Compound, Symmetry, Method, Gold 5d occupation number per atom, Normalized first moment of the occupied Au 5d projected density of states about the VBM [eV], Iridium 5d occupation number per atom, Normalized first moment of the occupied Ir 5d projected density of states about the VBM [eV], Bromine 4p occupation number per atom, Normalized first moment of the occupied Br 4p projected density of states about the VBM [eV]
IrAuBr4, C2/c, r2SCAN+rVV10, 9.7, -2.30, 7.6, -2.19, 5.2, -3.19